First-principles data

Q: What does r2SCAN+rVV10 give for the removal of one surface atom as AlF3(g) on F-bearing a-Al2O3 + 7.2 HF(ads)/nm² in a rearranged geometry (1.11 nm² supercell) (remark: not checked against measurements; a rebuilt layer, which a real surface needn't reach; an upper bound; one patch of a glass that a learned potential made)?
A: The removal energy (at the easiest site found, with any ligands taken from the surface) is 2.68 eV.

Q: What does HSE06//r2SCAN+rVV10 give for the removal of one surface atom as GaBr3(g) on initially clean GaN(10-10) with 4.1 nm⁻² of N replaced, each by 3 Br (0.99 nm² supercell) (remark: not checked against measurements; a rebuilt layer, which a real surface needn't reach; an upper bound)?
A: The removal energy (at the easiest site found, with any ligands taken from the surface) is 0.37 eV.